DFT results

LDA gives Si2GeO6 (C222) (+1.2% biaxial strain in the (100) plane) a calculated bandgap of 4.15 eV. PBE0 predicts that KNbO3 (Amm2) has a calculated bandgap of 4.03 eV. optB88-vdW predicts that gamma-InSe (R3m) (uniaxially strained by +2% along [0001]) has a calculated bandgap of 0.25 eV. Measurements on unstrained InSe (γ, R3m) find a band gap of 1.25 eV (single crystal, 298 K, PL peak energy, exfoliated multilayer flake about 20 nm thick, photoluminescence). revTPSS gives Ni2InBi (Pmn21) (+4.5% biaxial strain in the (010) plane) a calculated bandgap of 0.00 eV. r2SCAN+rVV10 gives InGaAsBi (Pmm2) (on the lattice of InGaAsSb) a calculated bandgap of 0.00 eV. HSE06@PBE predicts that Be3ZnO3Se (Pm) has a calculated bandgap of 1.29 eV. GLLB-SC gives ordered YTa0.5Nb0.5O4 (C222) a calculated bandgap of 4.45 eV. LDA predicts that 10H-ZnS ([11-20] axis strained by -1.5%, remaining dimensions unchanged) has a calculated bandgap of 1.88 eV. Measurements on unstrained ZnS (phase not stated) find a band gap of 3.54 eV (300 K, direct).